When RhNi2AgAl4 (P4/mmm) is calculated with SevenNet-0 (machine-learned potential), the shear modulus (Hill average) is 22.26 GPa, the Young's modulus (Hill average) is 63.46 GPa, the elastic constant C11 is 193.2 GPa, the elastic constant C12 is 105.2 GPa, the elastic constant C13 is 134.5 GPa and the elastic constant C33 is 144.7 GPa. When the strontium osmium iridium selenide SrOsIrSe6 (P312) is calculated with PET-OMat-S (machine-learned potential) (remark: doubtful: it relaxed to a cell whose proportions differ from the given one's by over 8%), the volume is 25.3 Å³/atom.